Calculated properties

Within r2SCAN with HSE06 band edges, Ca-site Y (Y_Ca) in tuite (tricalcium phosphate) (site 3a at 0 0 0) (remark: further charges may be stable) is found to have a unpaired electrons (charge +1) of 0.00 and a unpaired electrons (charge 0) of 1.